First-principles data

Task: estimate the r²SCAN+rVV10 result for Ba2MnHfSe5 in Cmc21 (at 300 K).
Answer: κ_lat (a axis) 2.0 W/mK, lattice contribution to the b-axis thermal conductivity 0.71 W/mK and c-axis lattice thermal conductivity 0.88 W/mK

Task: estimate the DFT (r2SCAN) result for trirutile-type Al2TeO6 (for T = 300 K).
Answer: κ_lat (a axis) 31 W/mK, lattice contribution to the b-axis thermal conductivity 31 W/mK and c-axis lattice thermal conductivity 36 W/mK